Computed values

When N_Si at the perfect screw dislocation in silicon carbide (F-43m) (Burgers vector 1/2⟨110⟩, line along ⟨110⟩, core structure: glide set, reconstructed with a double period, one defect per 12.3 Å of line) is calculated with r2SCAN, the nearest-neighbor distance of N at the dislocation core, charge state +1 is 1.33 angstrom, the net atomic charge of N at the dislocation core from Löwdin population analysis, charge state +1 is -0.22 e, the separation between the most favourable binding site and the centre of the dislocation core in charge state +1 is 0.9 angstrom and the Voronoi excess volume, before segregation, of its most favourable core site at charge +1 is 17.9 %.